First-principles data

crystal & symmetry & system & functional & remark & result \\
\hline
orthorhombic InGa$_{2}$NAs$_{2}$ & Imm2 & strained +3.38% in shear between [100] and [001] & PET-OMAD-S (machine-learned potential) & - & elastic strain energy 3.240 meV per atom; stress in shear 1.576 GPa \\
alpha-HgS & - & +1.5% uniaxial deformation along [0001], cell otherwise fixed & rev-vdW-DF2 & - & elastic strain energy 0.683 meV per atom; applied uniaxial stress (σ > 0 for tension) 0.673 GPa \\
stannite Cu2HgSnSe4 & I-42m & +4.5% shear strain between [001] and [110] & LDA & - & elastic strain energy 4.690 meV per atom; stress in shear 1.411 GPa \\
tetragonal BaCa$_{4}$Cd & P4/mmm & +3% (001) biaxial strain & LDA & doubtful & elastic strain energy 5.187 meV per atom \\
rock-salt NaF & Fm-3m & -3% biaxial strain in the (111) plane & PBEsol & - & elastic strain energy 7.664 meV per atom; mean in-plane normal stress in the tension-positive convention -3.151 GPa \\
Ge5Si & P3m1 & +1.6% uniaxial strain along [0001], other dimensions held & r²SCAN & - & elastic strain energy 2.674 meV per atom; applied uniaxial stress (σ > 0 for tension) 2.626 GPa \\
monoclinic PbCd$_{3}$S$_{4}$ & Cm & +3% (100) biaxial strain & MACE-MPA-0 (machine-learned potential) & - & elastic strain energy 8.145 meV per atom; mean in-plane normal stress in the tension-positive convention 1.422 GPa \\
rhombohedral Sc$_{2}$SeTe$_{2}$ & R$\bar{3}$m & strained +0.75% in shear between [1$\bar{1}$00] and [11$\bar{2}$0] & rVV10 & - & elastic strain energy 0.147 meV per atom; stress in shear 0.222 GPa \\